Na₂FeCdAs₂ (P4̄m2, no. 115), (001)-layered antiferromagnetic order; DFT-PBEsol; net spin moment 0.00 Bohr magnetons per atom
Na6AsPO8 (P23), at 5 GPa; DFT-PBE (remark: doubtful: the cell isn't fully relaxed); directionally averaged hole effective mass (harmonic mean) 4.369 m_0
ordered CdSe₀.₅Te₀.₅ (R3m, no. 160); PET-OMat-S (machine-learned potential); average volume per atom 33.1 Å3/atom
ordered ZnSe₀.₅Te₀.₅ (P3m1, no. 156); DFT-PBEsol; electron effective mass 0.09 m_0